Computed values

rock-salt yttrium monoselenide (space group Fm3̄m), S substituting for Se (S_Se), substitution level 1/16 by PBE => density of states within about 0.4 eV of the Fermi level 0.516 states/eV per atom